Computed values

Cu10Sn3 (P63/m)
functional: r²SCAN
net spin moment: 0.0 μB/atom

La2Ni (Pnma)
functional: PBEsol
E_form: -0.2 eV/atom

Ba3Cu4As4 (C2/m)
functional: r²SCAN
density: 6.14 g/cm³
E_hull (compound itself excluded from the hull): 21 meV per atom
E_coh per atom: 3.77 eV/atom
total density of states (TDOS) at EF: 0.16 per eV per atom

Sm2Cu2Cd (P4/mbm)
functional: r2SCAN+rVV10
E_form: -0.3 eV/atom